Computed values

An ordered monolayer of the amine C8H19N (R-NH2 → RNH2*, R = octyl) on bare β-Mo2N(001) (2-molecule cell, 3.69 molecules/nm²) was studied in optB88-vdW on rev-vdW-DF2 geometries (remark: not checked against measurements; r2SCAN+rVV10's magnetism here may be an artefact; the uncoated surface has a lower, rebuilt form), where its per-molecule reaction energy ΔE_r (from the uncoated surface and gaseous reactant, ΔE_r < 0 favorable) equals -2.02 eV.
Within ωB97X-D3(BJ), the reaction of Al(CH3)(NH2)2 with NH3 to form Al(NH2)3 and CH4 in the gas phase is found to have an entropy of activation at 298 K with respect to the free reactants (singlet channel, 1 bar standard state) of -147.8 J/(mol K) and a ZPVE term in the enthalpy barrier for the singlet channel with respect to infinitely separated reactants of -3.7 kJ/mol.
Within r²SCAN+rVV10, one N2 molecule in amorphous Na2Si2O5 network (at rest in the lowest-energy site of one cell, centered 1.07 Å from the nearest atom of the pristine glass, shortest contact N–Na 2.51 Å) (remark: a learned potential made the glass; bonds of the glass change) is found to have a highest harmonic eigenfrequency of the guest with the glass immobilised of 2470 1/cm, an ω_harm of the guest (2nd highest mode, fixed host) of 240 1/cm, a 3rd highest harmonic frequency of the guest (host atoms fixed) of 190 1/cm, a 4th highest guest harmonic frequency in the frozen-host approximation of 170 1/cm, a 5th highest guest harmonic frequency in the frozen-host approximation of 140 1/cm and a 6th highest guest harmonic frequency in the frozen-host approximation of 110 1/cm.
An O atom (bonded to 3 Ga; 3.20 Å from the defect) at interstitial H (charge -1; as H on metal; nearest metals Ga at 1.6 Å, Ga at 2.7 Å, Zn at 2.8 Å, Zn at 3.0 Å and Ga at 3.0 Å) in amorphous Ga-Zn oxide (Ga:Zn = 2:1) was studied in r²SCAN (remark: such values missed their lab check; a learned potential made the glass; usually not the lowest form at this charge; includes a lasting rearrangement of the glass), where its nuclear quadrupole coupling constant C_Q of ¹⁷O equals 6.03 MHz and its η_Q equals 0.61.
The Cl(P) defect in zinc-blende gallium phosphide in F-43m (charge q = 0, with off-site relaxation of Cl, n_def = 1×10²⁰ cm⁻³, T = 300 K, relaxation-time approx.) was studied in PBEsol (partly with r²SCAN force constants) + T-matrix and Boltzmann transport (remark: the same calculation in r2SCAN missed its lab check; rough, as an atom is too loosely held to be harmonic), where its frequency below which phonons carry 50% of the heat equals 1.1 THz and its phonon mean free path ℓ at which the normalised accumulated κ is 50% equals 440 nm.
Within HSE06 on r²SCAN+rVV10 geometries, P21/c Hf0.5Zr0.5O2 with 12.5% of the cations replaced by Eu, charge-balanced by O vacancies at 3.12% site concentration (no applied stress, one SQS realization with cell contents Hf14Zr14Eu4O62) (remark: not checked against measurements; 4f levels left out) is found to have a calculated bandgap (counting any defect levels) of 5.20 eV.
Within PBEsol + Kubo-Greenwood, randomly placed Cl atoms on Co sites in CoSi2 in Fm-3m (2.9 per 100 lattice sites, or 9% of the Co sites, atoms at rest, averaged over directions) (remark: many defects may have changed form on relaxing) is found to have a residual electrical resistivity of 78.9 micro-ohm cm and a concentration-normalised residual resistivity of the defects of 27 μΩ cm per % of sites.
Within r²SCAN, the Sb(Ga) defect in cubic gallium arsenide (lowest-energy structure taken separately for each charge) is found to have a principal value of the isotropic elastic dipole tensor, P, for q = +1 and E_F = E_VBM (positive = expansive) of 8.5 eV.